Calculated properties

Task: estimate the PBEsol result for Ge solute substituting for Nb at the screw dislocation with Burgers vector 1/2⟨111⟩ in columbium in Im-3m (dislocation with b = 1/2⟨111⟩ lying along ⟨111⟩, defect–image distance 8.5 Å along the line).
Answer: d_NN(Ge) in the bulk 2.81 Å and net charge on the germanium atom from Löwdin population analysis, in the bulk -0.50 e